Computed values

When a nitrogen-for-oxygen substitution (site 1 of 3) in CuSn5O6 (P4mm) (8.33% N doping) is calculated with rev-vdW-DF2, the density of electronic states g(E) within roughly 0.4 eV on either side of the Fermi level is 0.192 states/eV per atom.

When an arsenic-for-tellurium substitution in Hf2SSe2Te (P3m1) (1 out of 4) is calculated with PBE+D3(BJ), the density of electronic states g(E) within roughly 0.4 eV on either side of the Fermi level is 0.535 states/eV per atom.

We ran BLYP on neutral interstitial carbon in Ge3C2S2 (P3) (supercell of 28 atoms) (remark: doubtful: the cells may differ in a second way, such as a distortion that only some of them made, so their differences needn't come from the stated change) and found that its density of electronic states g(E) within roughly 0.4 eV on either side of the Fermi level is 0.007 states/eV per atom.

When NbWMo2S8 (P1) is calculated with GFN1-xTB (tight binding), the density of electronic states g(E) within roughly 0.4 eV on either side of the Fermi level is 0.364 states/eV per atom.